Computed values

compound, space group, case, method, remark, electron work function [eV]
Zr₂Fe, I4/mcm, "(101)-oriented surface, 10.4 Å film", DFT-r2SCAN, -, 3.77
PtAuSn₈, -, "(010) thin film, about 12 Å thick (on the ordered crystal's own axes), with Ga for the outermost Sn", DFT-HSE06, doubtful: this k-mesh is coarse for a metal, 3.96
MoP₂ (molybdenum diphosphide), Cmc2₁, "(010)-oriented surface, 11.2 Å film", DFT-r2SCAN, -, 4.90
TaSeS, R3m, "2D slab, 2 layers", DFT (LDA), doubtful, 5.01
AgCu₂AuSn₂, I4mm, "(100)-oriented surface, 6.2 Å film", DFT-PBEsol, -, 4.43
ZrPtSi₂, Pmn2₁, "(100)-oriented surface, 6.1 Å film", DFT-PBEsol, -, 4.34
TaMoN2, P-3m1, "(10-10) surface, 9.9 Å film", DFT-PBEsol, -, 4.33
ReSi (rhenium monosilicide), P2₁3, "(001)-oriented surface, 7.1 Å film", DFT-PBEsol, -, 4.67
1T-TiSe2, P-3m1, "sheet, 1 layer", DFT-PBE, -, 5.32
chalcopyrite-type zinc tin antimonide, -, "(110)-oriented surface, 6.7 Å film", revPBE+D3(BJ), -, 4.52
Pt (platinum), -, "(111) thin film, about 9 Å thick, with Ir for the outermost Pt", rSCAN, -, 5.79
HfZrN, Cmmm, "(100)-oriented surface, 11.2 Å film", AM05, -, 2.94
FeNiB₂, P2₁/m, "(010)-oriented surface, 10.6 Å film", rev-vdW-DF2, -, 5.57
PtCrSb₂, -, "(101̄0) thin film, about 7 Å thick, with Bi for the outermost Sb", DFT (LDA), -, 4.42
Ti2CN, R-3m, "(11-20) surface, 6.0 Å film", DFT-PBEsol, -, 3.39
Li₂AgAl, F4̄3m, "(110)-oriented surface, 11.0 Å film", DFT-PBEsol, -, 3.87